transition-state theory with Eckart tunneling on ωB97M-V//ωB97X-D3(BJ) predicts that the gas-phase ligand exchange ZrF4 + SiCl4 → ZrClF3 + SiCl3F (remark: not checked against measurements; part of the path wasn't followed, so the barrier may be higher) has a log10 of the reaction probability per collision (100 °C, high-pressure limit) of -11.5, a log10 of the reaction probability per collision (200 °C, high-pressure limit) of -10.1, a log10 of the reaction probability per collision (300 °C, high-pressure limit) of -9.2 and a log10 of the reaction probability per collision (400 °C, high-pressure limit) of -8.6.
r2SCAN on HSE06 geometries predicts that a chromium substitutional on aluminum (Cr_Al) in AlN (charge -1, spin 2, about C3v symmetry, nucleus: Al with 4 N at 1.83 to 1.91 Å, 3.12 Å from the atom with the most spin, mean of 6 alike) (remark: the isotropic part lacks core polarization) has an isotropic ²⁷Al hyperfine coupling a of 4.83 MHz and an axial ²⁷Al hyperfine coupling b (A∥ = a + 2b) of 0.54 MHz.
RPBE on r2SCAN geometries gives the recoil ejection of Hf from the surface of monoclinic HfO2(001), aminated, with areal densities of 3.8 nm⁻² bridging NH2 and 3.8 nm⁻² bridging OH (kick along the outward normal to Hf, 5 Hf-O and 1 Hf-N bonds to the surface, 2.15 Å below the highest atom, 1.06 nm² cell at 0 K) (remark: not checked against measurements) a frozen-atom removal energy (to take neutral Hf far away with every atom frozen) of 21.19 eV.
PBEsol ΔSCF on r2SCAN+rVV10 geometries gives an N atom (bonded to 2 C and Al, and to Ru of the surface; one of 2 alike) of intact adsorbed Al(NMe2)3 on Ru(0001) fully covered with fcc-site H (at a coverage of 0.99/nm²) (remark: not checked against measurements; a bond of the surface opens) a core-level N 1s binding-energy shift (relative to N bonded to 2 C and Al in gaseous Al(NMe2)3, after adding the adsorbate-free surface's work function) of -0.60 eV.
hybrid DFT (HSE06) predicts that vacant N site near the boundary between SiO2 and GaN(1-100) (3.3 Å from the interface 1 plane, in GaN, coordinated to 4 Ga) (remark: one site in one model) has a net spin moment (charge state -1) of 0.00 μB and a shortest distance across the vacancy, Ga-Ga (charge state -1) of 2.72 Å.
LAK on r2SCAN geometries gives a Zn atom (bonded to 4 O; 3.38 Å from the defect) at an O vacancy with one H 3.2 Å away (charge -1; as H on metal; the missing O was bonded to 4 Zn; the metals nearest to the vacant site are Zn at 1.5 Å, Zn at 1.6 Å, Zn at 2.0 Å, Zn at 2.7 Å and Zn at 3.2 Å) in amorphous In-Zn oxide (In:Zn = 1:3) (remark: such values missed their lab check; a learned potential made the glass; it may ionize in a larger cell; metals trap two of the electrons, and in HSE06 such forms are almost never as stable as charge +1) a quadrupole coupling C_Q of ⁶⁷Zn of -12.2 MHz.
DFT (r2SCAN) predicts that vacancy-assisted beryllium migration in TaC (space group Fm-3m) (C-site substitutional–vacancy pair, vacancy also on the C site) has a Bader charge of Be (in the lowest state) of 0.24 e, a magnetic moment of Be (in the lowest state) of 0 μB, a relaxation volume (in the lowest state) of 1.9 Å³ and a shortest Be-Ta distance (in the lowest state) of 2.24 Å.
DFT (r2SCAN) gives a complex of an interstitial hydrogen atom and a vacant molybdenum site (H_i–Vac_Mo) in 2H-MoS2 (space group P6_3/mmc) (2H polytype, at the measured lattice, charge -3, Cs symmetry, local vibrational mode: the 3rd highest of 3, a bend or wag of H across its bond to S) (remark: the structure may be metastable in r2SCAN) a harmonic wavenumber of 667 cm-1, a harmonic wavenumber (D in place of the defect's H) of 489 cm-1 and a harmonic wavenumber (³⁴S in place of ³²S at an S 1.35 Å from the defect's H) of 666 cm-1.
r2SCAN-D4//ωB97X-D3(BJ) gives the insertion reaction CuI + SiCl2 → Cu(SiCl2I) in the gas phase (remark: the same calculation in ωB97M-V missed its lab check on activation energies) a transition-state enthalpy at 298 K (relative to the separated reactants, singlet path, step 2 of 2) of -128.2 kJ/mol.
ωB97M-V/SMD//B3LYP-D4 gives the intermediate in the aqueous cleavage of the Si-O bond of Si(OH)-O at a corner of the cube Si8O12, whose other corners bear H (a cluster model of SiO2) by F⁻ (3 further explicit waters, etchant at 1 mol/L, associative path; at this point: adduct) a Si-F Wiberg bond order (new bond) of 0.47.
r2SCAN+rVV10 predicts that the reaction Al* + 3 F* + 2 HCOOH(g) → Al vacancy + AlF(HCOO)2(g) + 2 HF(g) at a top Al atom (originally bonded to 5 F) on (11-20)-oriented α-AlF3 (1.39 nm² slab cell) (remark: this method missed its lab check on which materials etch) has an overall reaction energy per atom removed of 4.04 eV.
r2SCAN on r2SCAN+rVV10 geometries predicts that a C atom (bonded to 2 H and 2 C; one of 2 alike) of intact adsorbed BuNH2 on non-crystalline SiO2 carrying 4.1 fluorine atoms per nm² of surface (at a coverage of 0.69/nm²) (remark: one small patch, and a learned potential made the glass; the surface is metastable, as it has a lower form) has a Bader charge of C (ground state) of 0.03 e, a Bader charge of C (with the core hole, counting its charge) of -1.08 e, an adsorbate's gain of Bader electrons with the core hole (which overstates the charge transfer) of 0.06 and a range of the initial-state C 1s shifts over the like atoms (highest less lowest) of 0.33 eV.
rev-vdW-DF2//r2SCAN+rVV10 predicts that the ligand transfer Cl* + Zn(C2H5)2 → C2H5* + ZnCl(C2H5), which hands C2H5 to a top Pd atom (originally bonded to 4 Cl) on (110)-oriented α-PdCl2 (1.55 nm² slab cell) (remark: r2SCAN+rVV10 missed its lab check on barriers) has an activation barrier (from the adsorbed state) of 0.62 eV, a transition-state energy (relative to the separated reactants) of 0.05 eV, a reverse barrier (from the adsorbed products) of 1.02 eV and an overall barrier (largest rise from any state to a later one, desorption included) of 0.73 eV.
r2SCAN+rVV10 on rev-vdW-DF2 geometries gives an ordered monolayer of the carboxylic acid C12H22O2 (R-COOH → RCOO* + H*, R = undec-10-enyl, H* on a surface anion) on clean GaN(10-10) (grafting density 4.06 molecules/nm², 2 per simulation cell) (remark: not checked against measurements) a reaction energy per molecule (from the uncoated surface and the gas, negative if favourable) of -4.11 eV.
transition-state theory with Eckart tunneling on ωB97M-V//ωB97X-D3(BJ) predicts that the ligand-exchange pathway from WO(CH3)2F2 + Al(CH3)3 to WO(CH3)3F + Al(CH3)2F in the gas phase (remark: not checked against measurements; in ωB97M-V at 300 °C it's limited by collisions, so only an upper bound; overstated, as the saddle lies below the reactants) has a log10 of the rate constant in cm³ molecule⁻¹ s⁻¹ (100 °C, high-pressure limit) of -9.5, a log10 of the rate constant in cm³ molecule⁻¹ s⁻¹ (200 °C, high-pressure limit) of -9.5, a log10 of the rate constant in cm³ molecule⁻¹ s⁻¹ (300 °C, high-pressure limit) of -9.6 and a log10 of the rate constant in cm³ molecule⁻¹ s⁻¹ (400 °C, high-pressure limit) of -10.1.
LAK on r2SCAN geometries gives an O atom (bonded to 3 Ga; 2.95 Å from the defect) at an O vacancy holding two H (charge 0; as two H on metals; the missing O was bonded to 2 In and 2 Ga; nearest metals Ga at 2.0 Å, Ga at 2.0 Å, In at 2.6 Å, In at 2.6 Å and Ga at 3.5 Å) in In-Ga-O in the amorphous phase (In:Ga at. ratio 2:1) (remark: such values missed their lab check; a learned potential made the glass) a quadrupole coupling C_Q of ¹⁷O of 6.78 MHz.
optB86b-vdW on r2SCAN geometries gives vacancy-assisted tantalum migration in IrAl (space group Pm-3m) (Al-site substitutional–vacancy pair, vacancy also on the Al site) (remark: not checked against measurements; may not be converged with the cell's size) a solute-vacancy binding energy (positive if they attract) of 0.28 eV.
DFT (PBEsol) predicts that interfacial La in the Cu(111)/N-TiN(111) coincidence interface (N-terminated TiN) (one solute atom per 0.66 nm², with TiN strained -2.4% and -2.4% to fit a 4:3 surface-cell match at 30° rotation) (remark: the same calculation in r2SCAN missed its lab check; an idealized interface, with no sites tried inside the TiN; may depend strongly on the coverage; the two sides sheared, so it depends on the coverage) has a Rice-Wang change in the work of separation per solute atom (negative if embrittling) (solute on the Cu fracture surface) of -1.06 eV.
rev-vdW-DF2 predicts that adsorbed layer of C atoms on Rh(100) (slab cell with a surface area of 1.16 nm²) (remark: the surface itself rearranges; the thin slab's top layer has slid) has a work function (13.8 per nm²) of 5.60 eV, a mean Bader charge per adsorbate (13.8 per nm²) of -0.53 e, a work function (17.2 per nm²) of 5.61 eV and a mean Bader charge per adsorbate (17.2 per nm²) of -0.51 e.
r2SCAN ΔSCF gives an In atom (with a share of the trapped electrons; neighbours O at 2.06, 2.20, 2.25 and 2.38 Å; nearest metal In at 2.92 Å; 1.62 Å from the defect) at an O vacancy with one H 4.1 Å away (charge -1; as H on metal; the missing O was bonded to 3 In and 1 Ga; the metals nearest to the vacant site are In at 1.6 Å, In at 1.7 Å, In at 2.5 Å, In at 3.3 Å and In at 3.4 Å) in a-In–Ga–Zn–O with cation ratio In:Ga:Zn = 4:1:1 (remark: not checked against measurements; a learned potential made the glass; it may ionize in a larger cell; metals trap two of the electrons, and in HSE06 such forms are almost never as stable as charge +1; without the cell's charged background, about 0.2 eV higher per unit of positive charge) a core-level In 3d binding-energy shift (relative to its element's mean in the defect-free film) of -0.79 eV.
ωB97M-V/C-PCM//B3LYP-D4 predicts that the wet-etch reaction in which aqueous OH⁻ breaks the Si-Si bond of silicon modeled as a Si(OH)3-SiH2SiH3 cluster (explicit solvation by 3 further H2O, 1 mol dm⁻³ etchant, by an associative mechanism) (remark: this method missed its lab check) has a Gibbs energy of the product complex relative to the separated reactants (25 °C) of -110.9 kJ/mol.
LDA on PBEsol geometries predicts that iridium atoms randomly occupying molybdenum lattice sites in Mo (space group Im-3m) (N_defects/N_sites = 3.0/100) has a density of states at the Fermi level of 0.69 states/(eV atom).
B2GP-PLYP-D3(BJ)//ωB97X-D3(BJ) gives the gas-phase dissociative electron attachment e⁻ + VH(OEt)3 → V(OEt)3⁻ + H (remark: not checked against measurements) a thermochemical threshold energy at 0 K of 1.55 eV.
DFT (r2SCAN) predicts that a complex of a chlorine substitutional on oxygen and a calcium substitutional on aluminum (Cl_O–Ca_Al) in α-Al2O3 (most stable geometry for each charge state) (remark: the supercell may bias an open shell's anisotropy; not checked against measurements) has a slope of the formation energy with tensile biaxial strain in the (001) plane (charge +1, Fermi level at the valence band top) of -551 meV/%, a slope of the formation energy with tensile strain under uniaxial stress along [100] (charge +1, Fermi level at the valence band top, minimum over orientations) of -231 meV/% and a slope of the formation energy with tensile strain under uniaxial stress along [100] (charge +1, Fermi level at the valence band top, maximum over orientations) of -147 meV/%.